r²SCAN gives Ge replacing Ga near the interface between an Al₂O₃ overlayer and cation-terminated In₀.₅Ga₀.₅As(001) (depth 3.6 Å in In₀.₅Ga₀.₅As from interface 1, upper cation-terminated In₀.₅Ga₀.₅As(001)/Al₂O₃ interface) (remark: one site in one model; shallow levels aren't counted) a defect charge q stable over the whole In₀.₅Ga₀.₅As bandgap of 1 e.